First-principles data

* ZrNI (P4/nmm): r2SCAN+rVV10 formation energy -1.74 eV/atom
* tetragonal TaNi2Si3 (P-4m2): SevenNet-l3i5 (machine-learned potential) formation energy -0.38 eV/atom
* tetragonal Ca4AsPO (I4mm): DFT (PBEsol) formation energy -1.75 eV/atom
* rhombohedral RbBa2TlI6 (R3): PBEsol+D3 (remark: doubtful: it includes the strain energy of another functional's geometry) formation energy -1.88 eV/atom
* hexagonal La2PtPdP2 (P-6m2): PET-OMat-S (machine-learned potential) formation energy -1.36 eV/atom
* cubic ScPdAgZn (F-43m): r2SCAN meta-GGA formation energy -0.50 eV/atom
* hexagonal Be2Ta (P6/mmm): RPA@r2SCAN formation energy -0.22 eV/atom
* tetragonal NaYW2O8 (I-4): DFT (PBEsol) formation energy -2.57 eV/atom